DFT results

Y2PdZn3Al4 [P-4m2] was studied in DFT-r2SCAN, where its Y 4d electron count per atom (filled states) equals 2.3, its yttrium 4d band centre (filled states only, Fermi level at zero) equals -2.08 eV, its Pd 4d electron count per atom (filled states) equals 9.4, its palladium 4d band centre (filled states only, Fermi level at zero) equals -3.62 eV, its Zn 3d electron count per atom (filled states) equals 9.9 and its zinc 3d band centre (filled states only, Fermi level at zero) equals -7.77 eV.